Calculated properties

According to DFT (r2SCAN), ZnY2GeO6 (No. 29) has an energy of formation of -2.84 eV per atom.

According to r2SCAN+rVV10, SnSiO4 (P21) has an energy of formation of -2.45 eV per atom.

According to DFT (r2SCAN), GaTi5BaN2 (No. 2) has an energy of formation of -1.05 eV per atom.

At the DFT (r2SCAN) level, Zn5N3 (No. 166) shows an energy of formation of 0.01 eV per atom.

At the r2SCAN+rVV10 level, AlPO4 (No. 82) shows an energy of formation of -2.85 eV per atom. Experiment gives AlPO4 (phase not stated) a formation enthalpy of -1733.8 kJ/mol, or -2.9949 eV/atom (single crystal, 298 K).

At the DFT (r2SCAN) level, Li3KS2 (No. 164) shows an energy of formation of -1.43 eV per atom.

According to optB86b-vdW, CF4 (No. 217) has an energy of formation of -1.92 eV per atom.

According to r2SCAN+rVV10, Hf2Si3Bi2 (No. 59) has an energy of formation of -0.35 eV per atom.

At the r2SCAN+rVV10 level, AlIn2AsP2 (No. 119) shows an energy of formation of -0.45 eV per atom.

According to DFT (r2SCAN), Ti5Si2O (No. 63) has an energy of formation of -1.21 eV per atom.

According to DFT (r2SCAN), CaB2O4-I has an energy of formation of -2.91 eV per atom. Experiment gives it a formation enthalpy of -2077 kJ/mol (298 K).

At the r2SCAN+U level, Fe2VO5 (Cc) shows an energy of formation of -1.97 eV per atom.

According to r2SCAN+rVV10, CoC4 (C2/m) has an energy of formation of 0.54 eV per atom.

According to r2SCAN+rVV10, SiSeF8 (P-3) has an energy of formation of -2.63 eV per atom.

At the DFT (r2SCAN) level, Sr3Zn2O5 (C2) shows an energy of formation of -2.42 eV per atom.

According to r2SCAN+rVV10, VCrSbTe3 (No. 31) has an energy of formation of -0.37 eV per atom.

At the DFT (r2SCAN) level, Sr2FeGaAsO3 (P4/nmm) shows an energy of formation of -2.06 eV per atom.

At the r2SCAN+U level, Fe2MoO6 (C2) shows an energy of formation of -1.64 eV per atom.

According to r2SCAN+rVV10, AgRu2P3 (No. 11) (spin polarization neglected) has an energy of formation of -0.50 eV per atom.

According to r2SCAN+U, MgV3Si2O8 (C2/c) has an energy of formation of -2.73 eV per atom.

At the r2SCAN+rVV10 level, Ag3Ru2As5 (No. 14) shows an energy of formation of -0.23 eV per atom.

According to r2SCAN+U, Na6Co2O5 (P42/mnm) has an energy of formation of -1.37 eV per atom.

According to r2SCAN+rVV10, NbSnO3 (No. 2) has an energy of formation of -2.32 eV per atom.

At the DFT (r2SCAN) level, Ag4HfBa (No. 51) shows an energy of formation of -0.15 eV per atom.

At the r2SCAN+U level, YFeSc2O6 (Ibca) shows an energy of formation of -3.32 eV per atom.

According to DFT (r2SCAN), GaZn3N3 (No. 11) has an energy of formation of -0.18 eV per atom.

According to r2SCAN+rVV10, GeTeSe4 (No. 8) has an energy of formation of -0.11 eV per atom.

According to DFT (PBEsol), MoTi3 (No. 71) has an energy of formation of -0.06 eV per atom.

At the HSE06+D3 level, PtTiF7 (Ama2) shows an energy of formation of -2.42 eV per atom.

According to r2SCAN+U, TiZrO3 (No. 61) has an energy of formation of -3.28 eV per atom.

At the DFT (r2SCAN) level, FeGe (No. 119) shows an energy of formation of 0.34 eV per atom.

At the DFT (r2SCAN) level, Fe2Ca2As3P (No. 6) shows an energy of formation of -0.77 eV per atom.